DFT results

[rev-vdW-DF2] In2Cr5Ti [P-4m2, No. 115]: density of states within about 0.2 eV of the Fermi energy = 0.861 states/eV per atom
[LAK] Sc3As2Te [P-3m1, No. 164]: density of states within about 0.2 eV of the Fermi energy = 0.290 states/eV per atom
[rVV10] TaPt2S6 [C2/m, No. 12], in the unit cell of Zr2TaS6: density of states within about 0.2 eV of the Fermi energy = 0.593 states/eV per atom
[WC] ZnSrSi [P-6m2, No. 187]: density of states within about 0.2 eV of the Fermi energy = 0.378 states/eV per atom, average Fermi velocity = 4.183 10⁵ m/s
[r²SCAN] Na4Si3Ge [Pmm2], +0.5% biaxial strain in the (010) plane: density of states within about 0.2 eV of the Fermi energy = 0.259 states/eV per atom, strain energy Es = 0.211 meV atom⁻¹, half-trace of the in-plane stress tensor (compression negative) = 0.446 GPa
[SCAN] SnInNiPd [P4mm, No. 99], uniaxially strained by -1.2% along [001]: density of states within about 0.2 eV of the Fermi energy = 0.370 states/eV per atom, average Fermi velocity = 6.686 10⁵ m/s
[r2SCAN+rVV10] CoPd2PtTe6 [R-3], at 0.5 GPa (remark: doubtful): density of states within about 0.2 eV of the Fermi energy = 0.455 states/eV per atom
[PBEsol+SOC] D03 AlFe3, uniaxially strained by -2.4% along [111]: density of states within about 0.2 eV of the Fermi energy = 0.914 states/eV per atom, largest atomic spin magnetic moment = 2.270 μB, largest magnitude of the atomic orbital moment μL = 0.055 μB [expt.: unstrained AlFe3 (ordered bcc, Fm-3m): ordered moment = 2.14 μB (for Fe, Fe site with eight Fe neighbours)]
[LAK] CuPdSrGe2 [I-4m2, No. 119]: density of states within about 0.2 eV of the Fermi energy = 0.445 states/eV per atom
[GGA-PBEsol] Ru5Ge [Cmmm], +1.5% shear strain between [001] and [100]: density of states within about 0.2 eV of the Fermi energy = 1.066 states/eV per atom, strain energy Es = 1.941 meV atom⁻¹, shear component of the stress tensor = 3.031 GPa
[GGA-PBEsol] PtCo2MoSi5 [Cm, No. 8]: density of states within about 0.2 eV of the Fermi energy = 0.161 states/eV per atom
[r²SCAN] Pb3AlPd2 [Fmm2, No. 42], in the unit cell of Pd2InPb3: density of states within about 0.2 eV of the Fermi energy = 0.406 states/eV per atom
[LAK] In2CuAg2Ni [P3m1, No. 156], biaxial ε∥ = -4.5%, (0001) plane: density of states within about 0.2 eV of the Fermi energy = 0.288 states/eV per atom
[vdW-DF-C09] MoCr3Al2C2 [P3m1], -0.5% biaxial strain in the (10-10) plane: density of states within about 0.2 eV of the Fermi energy = 0.738 states/eV per atom
[LDA] CoIr [Pm-3m, No. 221], in the unit cell of IrAl: density of states within about 0.2 eV of the Fermi energy = 2.266 states/eV per atom, average Fermi velocity = 2.462 10⁵ m/s, near-EF spin polarization = -28.29 %, largest atomic spin magnetic moment = 1.559 μB
[LDA] AuPt4Hf5 [P4/mmm, No. 123], in the unit cell of Ti5Pt4Au: density of states within about 0.2 eV of the Fermi energy = 0.685 states/eV per atom
[LDA] TaNb4 [I4/m]: density of states within about 0.2 eV of the Fermi energy = 1.486 states/eV per atom
[r²SCAN] NbAg2 [Immm], on the lattice of NbPt2: density of states within about 0.2 eV of the Fermi energy = 0.599 states/eV per atom, average Fermi velocity = 4.117 10⁵ m/s, Voigt–Reuss–Hill shear modulus = 59.16 GPa, Young's modulus (Voigt–Reuss–Hill average) = 162.7 GPa, polycrystalline Poisson's ratio ν (Hill average) = 0.375, vL (polycrystal) = 5.229 km/s
[LDA] CoIrGe2Si2 [R-3m, No. 166]: density of states within about 0.2 eV of the Fermi energy = 0.370 states/eV per atom
[HSEsol] In2RuYb [Cmcm, No. 63]: density of states within about 0.2 eV of the Fermi energy = 0.296 states/eV per atom
[LDA] rock-salt YTe: density of states within about 0.2 eV of the Fermi energy = 0.543 states/eV per atom, average Fermi velocity = 8.180 10⁵ m/s
[r²SCAN] WTa6 [C2/m, No. 12], biaxial ε∥ = +3%, (010) plane: density of states within about 0.2 eV of the Fermi energy = 1.100 states/eV per atom, strain energy Es = 24.33 meV atom⁻¹, half-trace of the in-plane stress tensor (compression negative) = 6.977 GPa
[GGA-PBEsol] ZnPdO2 [R-3m, No. 166], [1-100]–[0001] shear strain: +1.8%: density of states within about 0.2 eV of the Fermi energy = 0.671 states/eV per atom, average Fermi velocity = 3.782 10⁵ m/s, strain energy Es = 0.547 meV atom⁻¹, shear component of the stress tensor = 0.862 GPa
[GGA-PBEsol] TaNbCN [C2/m]: density of states within about 0.2 eV of the Fermi energy = 0.313 states/eV per atom